Calculated properties

O1-lithium titanium disulfide by r²SCAN → DOS(EF) 0.31 per eV per atom
SnInY2 (Amm2) by r²SCAN → DOS(EF) 0.67 per eV per atom
AlPdCa (Imma) by r²SCAN → DOS(EF) 0.40 per eV per atom
RhNi6V2 (C2/m) by r²SCAN → DOS(EF) 1.00 per eV per atom
SnMg4Sr2Ge3 (P-4m2) by r²SCAN → DOS(EF) 0.18 per eV per atom
Rh3Mg2Sb2 (R3m) by r²SCAN → DOS(EF) 0.19 per eV per atom
SnPt7Sb2 (I4/mmm) by r²SCAN → DOS(EF) 0.21 per eV per atom
In6Te7 (P2_1/m) by r2SCAN+rVV10 → DOS(EF) 0.039 per eV per atom
AlPt6Ti (P4/mmm) by r²SCAN → DOS(EF) 0.50 per eV per atom
PtTmSi (Pnma) by r²SCAN → DOS(EF) 0.38 per eV per atom
CuPd12Y3 (P4/mmm) by r²SCAN → DOS(EF) 0.71 per eV per atom
Ni6PtB3 (P21/m) by r²SCAN → DOS(EF) 0.49 per eV per atom
InZn3Zr12 (P4/mmm) by r²SCAN → DOS(EF) 0.81 per eV per atom
GaAu5Ca6 (Immm) by r²SCAN → DOS(EF) 0.57 per eV per atom
ZnPtNiLa (R3m) by r²SCAN → DOS(EF) 0.46 per eV per atom
Au2Pd2Sr3Si4 (Immm) by r²SCAN → DOS(EF) 0.48 per eV per atom
Ga3NiZr3 (C2/m) by r²SCAN → DOS(EF) 0.63 per eV per atom
Zn10Ag2Sc (Fmmm) by r²SCAN → DOS(EF) 0.39 per eV per atom
Ni8Ir (I4/mmm) by r²SCAN → DOS(EF) 1.01 per eV per atom
Ca2Pd4Si3 (Cmce) by r²SCAN → DOS(EF) 0.43 per eV per atom
Al4CuCo3 (P4/mmm) by r²SCAN → DOS(EF) 0.23 per eV per atom
InTi3O (Pm-3m) by r²SCAN → DOS(EF) 0.64 per eV per atom
YCoZn11 (C2/m) by r²SCAN → DOS(EF) 0.36 per eV per atom
CuY6Te5 (C2/m) by r2SCAN+rVV10 → DOS(EF) 0.29 per eV per atom
Ta2CTeS (P3m1) by r2SCAN+rVV10 → DOS(EF) 0.20 per eV per atom
IrRh2RuLa6 (R3) by r²SCAN → DOS(EF) 0.49 per eV per atom
ZrSc3 (Pmm2) by r²SCAN → DOS(EF) 1.18 per eV per atom
SnAl5Sr5 (P-6m2) by r²SCAN → DOS(EF) 0.35 per eV per atom
Zn7Ni2Ba2 (P-1) by r²SCAN → DOS(EF) 0.44 per eV per atom
Pt2Ni9Co (P4/mmm) by r²SCAN → DOS(EF) 1.18 per eV per atom
PdNi5S8 (F-43m) by r²SCAN → DOS(EF) 0.41 per eV per atom
La3Rh2Ge7 (Cmmm) by r²SCAN → DOS(EF) 0.50 per eV per atom